With DFT-r2SCAN, we obtain for ordered HgSe0.6Te0.4 [Imm2, #44] (at a pressure of 1 GPa) a longest Hg bond length in the first coordination shell of 2.853 Å and a volume change of -2.111 %. With GFN1-xTB (tight binding), we obtain for WMo3S2Se6 [P-6m2, #187] (remark: doubtful: it relaxed to a cell whose proportions differ from the given one's by over 8%) an average volume per atom of 19 Å³/atom.